{"formula": "Sc₂InN", "sg": "P6₃/mmc, #194", "case": "temperature: 750", "xc": "HSE06", "relative weight of the four-phonon channel in the scattering of phonons that carry heat, from HSE06-based Boltzmann transport at 750 K [%]": 14.2, "phonon mean free path at 50% cumulative lattice thermal conductivity at 750 K (BTE, HSE06) [nm]": 9.3}